## Ru3Ti2Y (P4/mmm)
MS-PBEl results
remark: doubtful: it includes the strain energy of another functional's geometry
formation energy from the elements: -0.6 eV per atom

## BiSb3S3Te3 (Pm)
rVV10 results
formation energy from the elements: -0.2 eV per atom

## InCu2Au3 (010) surface (Cmmm), 12.9 Å thick layer
MACE-MPA-0 (machine-learned potential) results
surface energy: 0.7 J m⁻²

## MnTi4Se8 (R-3m)
PBEsol+DMFT results
largest local d moment surviving at long times in the paramagnet: 4.280 Bohr magnetons
maximum instantaneous local moment of a d shell: 4.345 Bohr magnetons

## WSnS4 (Cm), sheet, 3 layers
rMS-RPBEl results
E_vac − EF: 5.8 eV

## Ba2IrO4 (I4/mmm), (001) surface, 6.6 Å film
TM results
DOS near EF (about ±0.2 eV): 0.552 states/eV per atom

## Sn3GeSi6 (Cm)
r²SCAN results
lattice parameter a: 7.106 Å
lattice parameter b: 4.105 Å
c-axis lattice parameter: 16.98 Å

## Al2HfSc4 (11-20) surface (R-3m), 9.6 Å thick layer
r²SCAN results
DOS near EF (about ±0.2 eV): 1.067 states/eV per atom

## InAlGa10Sb8As4 (P1)
PET-OMat-S (machine-learned potential) results
polycrystalline longitudinal sound velocity: 4.087 km/s
polycrystalline transverse sound velocity: 2.383 km/s
elastic Debye temperature θD: 258.1 K

## SnGeSSe3 (C2/m), neutral tin-on-sulfur antisite defect, supercell of 24 atoms
HSE06+D3(BJ) results
remark: doubtful: a label or description may not fit the structure that was computed
calculated E_LUMO − E_HOMO: 0.000 eV

## CrBa2O3F (100) surface (P4/nmm), 3.9 Å thick layer
PBEsol results
magnetic moment: 0.4 μB/atom

## NiMgSi (Pnma)
TM results
remark: doubtful: it includes the strain energy of another functional's geometry
formation energy from the elements: -0.5 eV per atom